Simulation summary

1. InGaSc2N4 (P3m1), neutral vacancy on the Sc sublattice (VSc) (site 2 of 2), 32-atom cell: B3LYP calculated largest spacing between adjacent energy levels near the Fermi level 1.485 eV, calculated HOMO-LUMO gap 1.485 eV, net spin magnetisation per cell 1 μB, maximum local spin moment 0.572 μB
2. Be2Co4GaGe (R-3m): PET-OMat-S (machine-learned potential) incompressibility 199 GPa
3. Hg6STe5 (P3m1), neutral antisite Te on the Hg sublattice (TeHg) (site 3 of 6), 36-atom cell: PBEsol average outward displacement of the defect's nearest neighbors 0.041 Å, maximum atomic displacement in the host lattice 0.243 Å
4. HfSiC2 (P63mc): PBEsol calculated Eg 0.99 eV